Calculated properties

r²SCAN with semicore states run on amorphous ternary oxide containing gallium and zinc in a mole ratio of 5 to 1, 60 Ga atoms, defect-free, quenched sample 5 (remark: such values missed their lab check; a learned potential made the glass) finished: mean size of the quadrupole coupling C_Q of ⁷¹Ga (over all) = 18.2 MHz, mean size of the quadrupole coupling C_Q of ⁷¹Ga (over the 37 bonded to 4 O) = 18.4 MHz, mean size of the quadrupole coupling C_Q of ⁷¹Ga (over the 22 bonded to 5 O) = 18.0 MHz